Computed values

compound; system; functional; shortest N(adsorbate)-Ru(surface) bond length [angstrom]
NH₃ on p(2×2)-O/Ru(0001), 0.25 ML O in hcp hollows; intact molecule, surface coverage 0.99 nm^-2; rev-vdW-DF2; 2.19